Calculations on rhombohedral AgAl4 (space group R-3m) with vdW-DF2 yield a near-Fermi-level density of states (DOS, window half-width ≈ 0.2 eV) of 0.312 states/eV per atom.

With PBEsol, we obtain for rhombohedral InAlS3 (space group R3c) an average electron effective mass of 0.13 m₀.